DFT results

r2SCAN+rVV10 gives ZnHgMg2S4 [#121] a lattice thermal conductivity along the most conductive direction at room temperature (BTE, r2SCAN) of 4.20 W/m·K.